r2SCAN+rVV10 gives a loss peak (mostly the antisymmetric deformation of CH3 bonded to N) in the infrared difference spectrum (after less before, reacting groups only, field normal to the surface, 20 cm-1 line width) of the step O-H* + (O)2Hf(NEtMe)2* → (O)3Hf(NEtMe)* + HNEtMe (earlier: Hf(NEtMe)4 binds at O-H and loses NEtMe as HNEtMe, then the grafted group loses NEtMe as HNEtMe to another O-H) on amorphous SiO2 with 4.1 OH per nm² (1.5 nm² cell) (remark: not checked against measurements; one small patch, and a learned potential made the glass; the product may have lower forms) an integrated IR intensity of a single line as high as the loss peak, per cell of 4.8 km/mol.